Calculated properties

bilayer of BiTeI (Te-Bi-I from the bottom) with its upper layer shifted 7/12 of the cell's long diagonal from AbC CbA stacking, sites lettered from the bottom, anions in capitals, AbC AcB is at 1/3 by r2SCAN+rVV10 (remark: not checked against measurements) → total energy relative to the AbC AcB stacking 10.30 meV per unit cell, vertical separation between the closest atomic planes of neighboring layers 3.393 Å, Δφ (electrostatic potential in vacuum, above minus below) -807.1 mV
a bilayer of HfSSe (Se-Hf-S from the bottom) on ZrS2 with its upper layer shifted 5/12 of the cell's long diagonal from AbC CbA stacking, sites lettered from the bottom, anions in capitals, strained to a common lattice, AbC AcB is at 1/3 by r2SCAN+rVV10 (remark: not checked against measurements) → total energy relative to the AbC AcB stacking 7.54 meV per unit cell, vertical separation between the closest atomic planes of neighboring layers 3.176 Å, Δφ (electrostatic potential in vacuum, above minus below) 102.3 mV
ZrSSe (Se-Zr-S from the bottom) on PtSe2 bilayer with the PtSe2 layer on AbC and the ZrSSe layer on CbA sites, site letters run upward, cations lowercase and anions uppercase, layers constrained to equal in-plane lattice constants by rev-vdW-DF2 (remark: not checked against measurements; sensitive to the choice of valence shells) → total energy relative to the AbC AcB stacking 76.27 meV per unit cell, vertical separation between the closest atomic planes of neighboring layers 3.641 Å
a bilayer of SnSSe (S-Sn-Se from the bottom) on HfSe2 with its upper layer shifted 5/12 of the cell's long diagonal from AbC CbA stacking, sites lettered from the bottom, anions in capitals, strained to a common lattice, AbC AcB is at 1/3 by r2SCAN+rVV10 (remark: not checked against measurements) → total energy relative to the AbC AcB stacking 10.21 meV per unit cell, vertical separation between the closest atomic planes of neighboring layers 3.150 Å, Δφ (electrostatic potential in vacuum, above minus below) 298.8 mV
antiparallel bilayer of CdI2-type ZnCl2 on HfS2 with its upper layer shifted 5/12 of the cell's long diagonal from AbC CbA stacking, upper-case anion and lower-case cation sites, lettered from below, strained to a common lattice, AbC AcB located at 1/3 by r2SCAN+rVV10 (remark: not checked against measurements) → total energy relative to the AbC AcB stacking 7.68 meV per unit cell, vertical separation between the closest atomic planes of neighboring layers 3.134 Å, Δφ (electrostatic potential in vacuum, above minus below) 75.9 mV
ZrSSe on ZrS2 with the S plane at the interface (S-Zr-Se upward), midway between AbC AcB and AbC BaC stacking, site letters run upward, cations lowercase and anions uppercase, layers constrained to equal in-plane lattice constants by RPA@PBEsol on r2SCAN+rVV10 geometries (remark: not checked against measurements; sensitive to the layer spacing, which this method didn't relax) → total energy relative to the AbC AcB stacking 12.05 meV per unit cell
HfSSe/HfSe2 stack with the upper layer slid 1/6 of the long diagonal away from AbC CbA stacking, HfSSe uppermost in Se-Hf-S order from the bottom, upper-case anion and lower-case cation sites, lettered from below, strained to a common lattice, AbC AcB located at 1/3 by r2SCAN+rVV10 (remark: not checked against measurements) → total energy relative to the AbC AcB stacking 41.65 meV per unit cell, vertical separation between the closest atomic planes of neighboring layers 3.499 Å, Δφ (electrostatic potential in vacuum, above minus below) 85.2 mV
bilayer of PtSSe (Se-Pt-S from the bottom) on PtSSe (S-Pt-Se from the bottom) with its upper layer shifted 5/12 of the cell's long diagonal from AbC CbA stacking, sites lettered from the bottom, anions in capitals, AbC AcB is at 1/3 by r2SCAN+rVV10 (remark: not checked against measurements) → total energy relative to the AbC AcB stacking 11.83 meV per unit cell, vertical separation between the closest atomic planes of neighboring layers 3.173 Å, Δφ (electrostatic potential in vacuum, above minus below) 47.9 mV